First-principles data

Task: estimate the PET-OMAD-S (machine-learned potential) result for orthorhombic PbZn3Se3Te [Pmm2] (remark: without LO-TO splitting).
Answer: top optical phonon 209 cm⁻¹